Computed values

Task: estimate the PBEsol result for the (110) surface plane of chalcopyrite CdGeAs2 (space group I-42d, no. 122) (12.6 Å thin film).
Answer: surface energy 0.57 J/m2

Task: estimate the PBEsol result for the (001) surface plane of orthorhombic HfPdSi (space group Pnma, no. 62) (11.3 Å thin film).
Answer: surface energy 2.64 J/m2

Task: estimate the PBEsol result for the (11-20) surface plane of TiP-type HfP (3.6 Å thin film).
Answer: surface energy 1.56 J/m2

Task: estimate the vdW-DF-cx result for the (110) surface plane of tetragonal Co3Ni (space group P4/mmm, no. 123) (6.9 Å thin film).
Answer: surface energy 3.31 J/m2

Q: What does PBE give for the (100) surface plane of monoclinic RuCoGeSi (space group P2_1, no. 4) (9.3 Å thin film) (remark: doubtful: it includes the strain energy of another functional's geometry)?
A: The surface energy is 1.52 J/m2.

Q: What does LDA give for the (110) surface plane of rock salt ZrN (6.4 Å thin film) (remark: doubtful: it includes the strain energy of another functional's geometry)?
A: The surface energy is 3.15 J/m2.

Q: What does PBE give for the (010) surface of InSn (space group C2/m) (6.8 Å film) (remark: doubtful: it includes the strain energy of another functional's geometry)?
A: The surface energy is 0.29 J/m2.

Q: What does LDA give for the (001) surface plane of CrB-type NiB (6.0 Å thin film) (remark: doubtful: it includes the strain energy of another functional's geometry)?
A: The surface energy is 3.02 J/m2.

Q: What does PBEsol give for the (10-10) surface plane of trigonal Al2InN3 (space group P-3m1, no. 164) (13.1 Å thin film) (remark: doubtful: it includes the strain energy of another functional's geometry)?
A: The surface energy is 2.98 J/m2.

Task: estimate the PBE result for the (100) surface plane of rutile VO2 (space group P4_2/mnm, no. 136) (9.1 Å thin film) (remark: doubtful: it includes the strain energy of another functional's geometry).
Answer: surface energy 0.56 J/m2

Task: estimate the MACE-MPA-0 (machine-learned potential) result for the (001) surface plane of rutile-type SiO2 (8.1 Å thin film).
Answer: surface energy 2.55 J/m2
Measurements on SiO2 (amorphous) find a mean surface energy of 0.259 J/m² (296 K, surface in air, HF solution calorimetry).

Q: What does PET-MAD-S 1.6 (machine-learned potential) give for the (110) surface plane of tetragonal TaVRu2 (space group P4/mmm, no. 123) (8.3 Å thin film)?
A: The surface energy is 2.84 J/m2.

Q: What does LDA give for the (001) surface plane of cubic CuSe2 (space group Pa-3, no. 205) (12.0 Å thin film)?
A: The surface energy is 0.36 J/m2.

Q: What does PBEsol give for the (010) surface plane of monoclinic Li2ZrO3 (space group C2/c, no. 15) (4.5 Å thin film) (remark: doubtful: it includes the strain energy of another functional's geometry)?
A: The surface energy is 2.83 J/m2.

Task: estimate the PBE+SOC result for the (100) surface of β-Sn (space group I41/amd) (17.3 Å film) (remark: doubtful: it includes the strain energy of another functional's geometry).
Answer: surface energy 0.37 J/m2
As measured, Sn (I41/amd) has a mean surface energy of 0.673 J/m² (at melting point, in vacuum, zero creep).

Q: What does PBEsol give for the (100) surface plane of tetragonal SrAuSi3 (space group I4mm, no. 107) (8.8 Å thin film)?
A: The surface energy is 0.85 J/m2.